Computed values

compound	case	functional	remark	vertical level above valence band of GaN (charge -1 to -2) [eV]	relaxation energy after the vertical transition (charge -1 to -2) [eV]	vertical level above valence band of GaN (charge -2 to -1) [eV]	relaxation energy after the vertical transition (charge -2 to -1) [eV]	mass-weighted displacement ΔQ between the charge states (-1/-2) [amu^½ Å]
V_Ga near the SiO2/GaN interface on the polar faces of GaN	interface 2: N-polar GaN(000-1) against SiO2, site 1.2 Å into GaN with 4 N neighbours	HSE06	one site in one model; a metastable level; the defect moves or rebonds away from this site; this method missed its lab check; includes rebonding	2.53	0.73	1.08	0.72	4.6